## Mn23B6 (space group Fm-3m, No. 225)
r²SCAN results
boron electric field gradient (Vzz): -0.46 ×10²¹ V/m²
(Vxx − Vyy)/Vzz at the B site: 0.77
magnitude of the B quadrupole coupling constant: 0.447 MHz
frequency of the uppermost B NQR line: 0.244 MHz

## Sr5Cd4In (space group P4/mmm, No. 123)
r²SCAN results
indium electric field gradient (Vzz): -5.05 ×10²¹ V/m²
(Vxx − Vyy)/Vzz at the In site: 0.00
magnitude of the In quadrupole coupling constant: 94.3 MHz
frequency of the uppermost In NQR line: 15.7 MHz

## Y3CoBi (space group P21/m, No. 11)
r²SCAN+rVV10 results
bismuth electric field gradient (Vzz): 12.1 ×10²¹ V/m²
(Vxx − Vyy)/Vzz at the Bi site: 0.58
magnitude of the Bi quadrupole coupling constant: 123 MHz
frequency of the uppermost Bi NQR line: 20.0 MHz

## SrNi6Ga4 (space group P-6m2, No. 187)
r²SCAN results
strontium electric field gradient (Vzz): -1.76 ×10²¹ V/m²
(Vxx − Vyy)/Vzz at the Sr site: 0.00
magnitude of the Sr quadrupole coupling constant: 13.0 MHz
frequency of the uppermost Sr NQR line: 2.16 MHz

## Y2Cu7Al12 (space group P-3, No. 147)
r²SCAN results
yttrium electric field gradient (Vzz): -4.55 ×10²¹ V/m²
(Vxx − Vyy)/Vzz at the Y site: 0.00

## YIrPdGe2 (space group I-4m2, No. 119)
r²SCAN results
yttrium electric field gradient (Vzz): -1.93 ×10²¹ V/m²
(Vxx − Vyy)/Vzz at the Y site: 0.00
palladium electric field gradient (Vzz): 2.90 ×10²¹ V/m²
(Vxx − Vyy)/Vzz at the Pd site: 0.00
magnitude of the Pd quadrupole coupling constant: 46.2 MHz
frequency of the uppermost Pd NQR line: 13.9 MHz

## Ni3CuAl2 (space group Cmmm, No. 65)
r²SCAN results
copper electric field gradient (Vzz): -3.13 ×10²¹ V/m²
(Vxx − Vyy)/Vzz at the Cu site: 0.26
magnitude of the Cu quadrupole coupling constant: 16.7 MHz
frequency of the uppermost Cu NQR line: 8.42 MHz
aluminum electric field gradient (Vzz): 0.42 ×10²¹ V/m²
(Vxx − Vyy)/Vzz at the Al site: 0.94

## C7H12Ag3N3O6S (space group P-1)
r²SCAN+rVV10 results
sulfur electric field gradient (Vzz): 1.63 ×10²¹ V/m²
(Vxx − Vyy)/Vzz at the S site: 0.74
magnitude of the S quadrupole coupling constant: 2.73 MHz
frequency of the uppermost S NQR line: 1.48 MHz

## tetradymite-type Hf2PTe2
r²SCAN+rVV10 results
hafnium electric field gradient (Vzz): -7.03 ×10²¹ V/m²
(Vxx − Vyy)/Vzz at the Hf site: 0.00
magnitude of the Hf quadrupole coupling constant: 572 MHz
frequency of the uppermost Hf NQR line: 123 MHz
phosphorus electric field gradient (Vzz): -1.04 ×10²¹ V/m²
(Vxx − Vyy)/Vzz at the P site: 0.00

## Ba2Au6ZnSi (space group Fm-3m)
r²SCAN results
barium electric field gradient (Vzz): 0.00 ×10²¹ V/m²
zinc electric field gradient (Vzz): 0.00 ×10²¹ V/m²
silicon electric field gradient (Vzz): 0.00 ×10²¹ V/m²

## Nb3Ru4Zn (space group I4/mmm, No. 139)
r²SCAN results
ruthenium electric field gradient (Vzz): 1.56 ×10²¹ V/m²
(Vxx − Vyy)/Vzz at the Ru site: 0.25
magnitude of the Ru quadrupole coupling constant: 17.3 MHz
frequency of the uppermost Ru NQR line: 5.13 MHz
zinc electric field gradient (Vzz): -0.13 ×10²¹ V/m²
(Vxx − Vyy)/Vzz at the Zn site: 0.00

## Cs3La3HfS8 (space group R-3m, No. 166)
r²SCAN+rVV10 results
cesium electric field gradient (Vzz): -14.6 ×10²¹ V/m²
(Vxx − Vyy)/Vzz at the Cs site: 0.19
magnitude of the Cs quadrupole coupling constant: 1.21 MHz
frequency of the uppermost Cs NQR line: 0.259 MHz
lanthanum electric field gradient (Vzz): 9.86 ×10²¹ V/m²
(Vxx − Vyy)/Vzz at the La site: 0.12

## La2AgZn2 (space group C2/m, No. 12)
r²SCAN results
silver electric field gradient (Vzz): 11.4 ×10²¹ V/m²
(Vxx − Vyy)/Vzz at the Ag site: 0.28

## BaSr3Ga (space group Pm-3m)
r²SCAN results
barium electric field gradient (Vzz): 0.00 ×10²¹ V/m²
strontium electric field gradient (Vzz): -10.7 ×10²¹ V/m²
(Vxx − Vyy)/Vzz at the Sr site: 0.00
magnitude of the Sr quadrupole coupling constant: 78.8 MHz
frequency of the uppermost Sr NQR line: 13.1 MHz
gallium electric field gradient (Vzz): 0.00 ×10²¹ V/m²

## CrGeON (space group P4/nmm, No. 129)
r²SCAN+rVV10 results
chromium electric field gradient (Vzz): 7.79 ×10²¹ V/m²
(Vxx − Vyy)/Vzz at the Cr site: 0.00
magnitude of the Cr quadrupole coupling constant: 28.2 MHz
frequency of the uppermost Cr NQR line: 14.1 MHz
germanium electric field gradient (Vzz): -10.5 ×10²¹ V/m²
(Vxx − Vyy)/Vzz at the Ge site: 0.00

## Mn5Al2SiB2 (space group P4/mbm, No. 127)
r²SCAN results
boron electric field gradient (Vzz): -0.55 ×10²¹ V/m²
(Vxx − Vyy)/Vzz at the B site: 0.70
magnitude of the B quadrupole coupling constant: 0.541 MHz
frequency of the uppermost B NQR line: 0.292 MHz

## Mg4PdGa (space group C2/c, No. 15)
r²SCAN results
palladium electric field gradient (Vzz): -14.2 ×10²¹ V/m²
(Vxx − Vyy)/Vzz at the Pd site: 0.22
magnitude of the Pd quadrupole coupling constant: 227 MHz
frequency of the uppermost Pd NQR line: 67.5 MHz
gallium electric field gradient (Vzz): 6.08 ×10²¹ V/m²
(Vxx − Vyy)/Vzz at the Ga site: 0.16

## Cs2Pb(OH)6 (space group R-3, No. 148)
r²SCAN results
cesium electric field gradient (Vzz): -4.36 ×10²¹ V/m²
(Vxx − Vyy)/Vzz at the Cs site: 0.00
magnitude of the Cs quadrupole coupling constant: 0.361 MHz
frequency of the uppermost Cs NQR line: 0.077 MHz
lead electric field gradient (Vzz): -7.77 ×10²¹ V/m²
(Vxx − Vyy)/Vzz at the Pb site: 0.00

## Y3Hf3Rh9Si2 (space group P-62m, No. 189)
r²SCAN results
yttrium electric field gradient (Vzz): 2.64 ×10²¹ V/m²
(Vxx − Vyy)/Vzz at the Y site: 0.56
hafnium electric field gradient (Vzz): -8.45 ×10²¹ V/m²
(Vxx − Vyy)/Vzz at the Hf site: 0.78
magnitude of the Hf quadrupole coupling constant: 689 MHz
frequency of the uppermost Hf NQR line: 138 MHz

## Ca2Pt7ZnP3 (space group I-4m2)
r²SCAN results
calcium electric field gradient (Vzz): 0.43 ×10²¹ V/m²
(Vxx − Vyy)/Vzz at the Ca site: 0.19
magnitude of the Ca quadrupole coupling constant: 0.420 MHz
frequency of the uppermost Ca NQR line: 0.090 MHz
zinc electric field gradient (Vzz): 0.16 ×10²¹ V/m²
(Vxx − Vyy)/Vzz at the Zn site: 0.00

## C15H10BrFO3S (space group P-1, No. 2)
r²SCAN+rVV10 results
sulfur electric field gradient (Vzz): 1.40 ×10²¹ V/m²
(Vxx − Vyy)/Vzz at the S site: 0.40
magnitude of the S quadrupole coupling constant: 2.35 MHz
frequency of the uppermost S NQR line: 1.21 MHz
bromine electric field gradient (Vzz): 74.5 ×10²¹ V/m²
(Vxx − Vyy)/Vzz at the Br site: 0.08

## Fr2MgSn (space group Cmcm)
r²SCAN results
tin electric field gradient (Vzz): -3.46 ×10²¹ V/m²
(Vxx − Vyy)/Vzz at the Sn site: 0.91

## Ca2(O2)Cl3 (space group C2/m)
r²SCAN results
calcium electric field gradient (Vzz): 2.87 ×10²¹ V/m²
(Vxx − Vyy)/Vzz at the Ca site: 0.50
magnitude of the Ca quadrupole coupling constant: 2.83 MHz
frequency of the uppermost Ca NQR line: 0.591 MHz
oxygen electric field gradient (Vzz): 22.0 ×10²¹ V/m²
(Vxx − Vyy)/Vzz at the O site: 0.99

## YPt2Ag (space group P4/mmm)
r²SCAN results
yttrium electric field gradient (Vzz): -4.20 ×10²¹ V/m²
(Vxx − Vyy)/Vzz at the Y site: 0.00
silver electric field gradient (Vzz): -7.38 ×10²¹ V/m²
(Vxx − Vyy)/Vzz at the Ag site: 0.00

## Sc7Au3N2 (space group Cmmm, No. 65)
r²SCAN results
nitrogen electric field gradient (Vzz): -0.80 ×10²¹ V/m²
(Vxx − Vyy)/Vzz at the N site: 0.02
magnitude of the N quadrupole coupling constant: 0.394 MHz
frequency of the uppermost N NQR line: 0.298 MHz

## VP4O12 (space group C2/c)
r²SCAN+U results
vanadium electric field gradient (Vzz): -7.20 ×10²¹ V/m²
(Vxx − Vyy)/Vzz at the V site: 0.08
magnitude of the V quadrupole coupling constant: 9.05 MHz
frequency of the uppermost V NQR line: 1.94 MHz

## SrPdCuGa2 (space group P4/nmm)
r²SCAN results
strontium electric field gradient (Vzz): -0.36 ×10²¹ V/m²
(Vxx − Vyy)/Vzz at the Sr site: 0.00
magnitude of the Sr quadrupole coupling constant: 2.65 MHz
frequency of the uppermost Sr NQR line: 0.442 MHz
palladium electric field gradient (Vzz): 2.18 ×10²¹ V/m²
(Vxx − Vyy)/Vzz at the Pd site: 0.00

## Ti4Rh2In5 (space group P2/m, No. 10)
r²SCAN results
rhodium electric field gradient (Vzz): 8.91 ×10²¹ V/m²
(Vxx − Vyy)/Vzz at the Rh site: 0.38

## Ba2YIrO6 (space group Fm-3m)
r²SCAN results
barium electric field gradient (Vzz): 0.00 ×10²¹ V/m²
yttrium electric field gradient (Vzz): 0.00 ×10²¹ V/m²
iridium electric field gradient (Vzz): 0.00 ×10²¹ V/m²
oxygen electric field gradient (Vzz): 6.73 ×10²¹ V/m²
(Vxx − Vyy)/Vzz at the O site: 0.00
magnitude of the O quadrupole coupling constant: 4.17 MHz

## BaAuScS3 (space group P21/m, No. 11)
r²SCAN results
barium electric field gradient (Vzz): -5.14 ×10²¹ V/m²
(Vxx − Vyy)/Vzz at the Ba site: 0.16
magnitude of the Ba quadrupole coupling constant: 29.3 MHz
frequency of the uppermost Ba NQR line: 14.7 MHz
scandium electric field gradient (Vzz): -1.84 ×10²¹ V/m²
(Vxx − Vyy)/Vzz at the Sc site: 0.80

## ordered W0.25Mo0.75Fe2 (space group R3m, No. 160)
r²SCAN results
tungsten electric field gradient (Vzz): -0.03 ×10²¹ V/m²

## KNa2TaS4 (space group Pmn21, No. 31)
r²SCAN+rVV10 results
potassium electric field gradient (Vzz): 1.32 ×10²¹ V/m²
(Vxx − Vyy)/Vzz at the K site: 0.53
magnitude of the K quadrupole coupling constant: 1.93 MHz
frequency of the uppermost K NQR line: 1.01 MHz
sodium electric field gradient (Vzz): -1.24 ×10²¹ V/m²
(Vxx − Vyy)/Vzz at the Na site: 0.15